DFT results

Crystal  System  Functional  Remark  Result
missing O atom at the (010) 180° domain wall of ferroelectric orthorhombic HfO2 (space group Pca2₁)  no sign change of the tetragonal X_2⁻ mode, polar layers in register, net charge +1, defect at fractional position (0.25, 0.75, 0.25) of the nonpolar parent, O site with CN = 3, wall area 53 Å² per defect  HSE06 on r2SCAN+rVV10 geometries  not checked against measurements; a lower form on the path isn't counted; uncorrected for its images' field, which can attract the wall  domain-wall binding energy of the defect (positive = bound) 0.073 eV
non-crystalline SiC hydrogenated to 42 at.% H (cell formula Si40C44H60)  one H2 molecule  r2SCAN on r2SCAN+rVV10 geometries  not checked against measurements; the glass is a bond-switching model  ΔE_sol (free gas → lowest-energy site, negative if exothermic, median over 5 cells) 0.00 eV